Task: estimate the rVV10 result for a neutral carbon-on-zinc antisite defect (C(Zn)) in ZnSrC₂N₄ (P2₁/m) (pure-element reservoirs, 32-atom supercell) (remark: doubtful: it includes the strain energy of another functional's geometry).
Answer: formation energy 3.3 eV

Q: What does DFT-r2SCAN give for a neutral sulfur-on-selenium antisite defect (S(Se)) in CaSrSSe (R3m) (pure-element reservoirs, 28-atom supercell)?
A: The formation energy is -0.2 eV.

Q: What does DFT (LDA) give for the AlP₃(101̄1) surface (R3̄m) (10.2 Å slab) (remark: doubtful: it includes the strain energy of another functional's geometry)?
A: The surface energy is 0.7 J/m2.

Task: estimate the EAM (force field) result for Al₂CuAg₂ (R3̄m).
Answer: volume 16 Å³/atom

Task: estimate the DFT-PBEsol result for the (11-20) surface of LaTaSi3 (P63/mmc) (12.4 Å film).
Answer: calculated band gap 0.0 eV

When SnTe (cubic, Fm-3m) is measured, the electron affinity is 4.5 eV (298 K).
Q: What does vdW-DF2 give for the rock salt SnTe(112̄0) surface (Fm3̄m) (13.3 Å slab)?
A: The electron affinity is 4.3 eV.

Q: What does DFT (LDA) give for the Cu₃Si(0001) surface (P6₃/mmc) (6.1 Å slab) (remark: doubtful)?
A: The work function is 5.2 eV.

Q: What does DFT-PBEsol give for Nb3Mo3AgAl (R3)?
A: The density of states within about 0.4 eV of the Fermi level is 1.054 states/eV per atom.